First-principles data

Task: estimate the r²SCAN result for the (112̄0) facet of Pd₂LaSrAs₂ (P3̄m1, #164) (d_slab = 6.5 Å).
Answer: surface energy γ 1.20 J/m²

Q: What does HISS give for the (100) facet of B₂NP (Pmn2₁, #31) (d_slab = 10.0 Å) (remark: doubtful: it includes the strain energy of another functional's geometry)?
A: The surface energy γ is 0.02 J/m².

Q: What does r²SCAN give for the (001) surface of NbGa (I41/amd) (9.8 Å film)?
A: The surface energy γ is 2.11 J/m².

Q: What does LDA give for the (010) facet of Al₂Cs₂P₂S (C2/m, #12) (d_slab = 4.0 Å) (remark: doubtful: it includes the strain energy of another functional's geometry)?
A: The surface energy γ is 0.52 J/m².

Q: What does optPBE-vdW give for the (010) facet of Ni₂CaP₄ (Fddd, #70) (d_slab = 4.6 Å) (remark: doubtful: it includes the strain energy of another functional's geometry)?
A: The surface energy γ is 1.01 J/m².

Task: estimate the GGA-PBEsol result for the (101̄0) facet of CuPt₃ (R3̄m, #166) (d_slab = 4.7 Å).
Answer: surface energy γ 2.07 J/m²

Task: estimate the mBEEF result for the (101̄0) facet of Sn₃Pd₂RhY₃ (P6̄2m, #189) (d_slab = 19.5 Å) (remark: doubtful: it includes the strain energy of another functional's geometry).
Answer: surface energy γ 1.32 J/m²

Task: estimate the r2SCAN+SOC result for the (101̄0) facet of Cu₂Pd₃Mg (P3̄m1, #164) (d_slab = 3.7 Å) (remark: doubtful: it includes the strain energy of another functional's geometry).
Answer: surface energy γ 1.77 J/m²

Task: estimate the r2SCAN+D3(BJ)-ATM result for the (001) facet of Ti₃B₃N (Cmcm, #63) (d_slab = 6.0 Å).
Answer: surface energy γ 3.67 J/m²

Q: What does optB88-vdW give for the (112̄0) facet of Zn₂AgBa (R3̄m, #166) (d_slab = 6.7 Å) (remark: doubtful: it includes the strain energy of another functional's geometry)?
A: The surface energy γ is 0.67 J/m².

Q: What does GGA-PBEsol give for the (10-10) surface of La2Rh3Zn (P63/mmc) (14.5 Å film)?
A: The surface energy γ is 1.45 J/m².

Task: estimate the HSEsol result for the (110) surface of La2IrPd (P4/mmm) (7.6 Å film) (remark: doubtful: it includes the strain energy of another functional's geometry).
Answer: surface energy γ 0.98 J/m²

Q: What does GGA-PBEsol give for the (110) facet of CsCl-type HgCa (d_slab = 15.8 Å)?
A: The surface energy γ is 0.66 J/m².

Q: What does r²SCAN give for the (110) surface of La4Pd2Sn5 (C2/m) (4.3 Å film)?
A: The surface energy γ is 1.04 J/m².

Q: What does HSE give for the (010) facet of Mn₂La₂CGe₂ (C2/m, #12) (d_slab = 6.1 Å) (remark: doubtful: it includes the strain energy of another functional's geometry)?
A: The surface energy γ is 0.43 J/m².

Q: What does PET-OMat-S (machine-learned potential) give for the (001) surface of CeAgSi2 (Cmcm) (8.3 Å film)?
A: The surface energy γ is 1.07 J/m².